Simulation summary

Formula & Space group & System & Theory & Remark & Zero-phonon transition energy for hole capture by the q = 0 defect [eV] & Relaxation energy E$_{rel}$ (hole capture, initial charge 0) [eV] & Peak emission energy E$_{em}$ for hole capture at charge 0 (if radiative) [eV] & Luminescence band width at 300 K for capture of a hole by the defect with charge 0 [eV] \\
\hline
Nb$_2$Pd$_3$Se$_8$ & No. 55 & Mo$_{\mathrm{Nb}}$ & r²SCAN with HSE06 band edges & further charges may be stable & 0.76 & 0.04 & 0.72 & 0.11 \\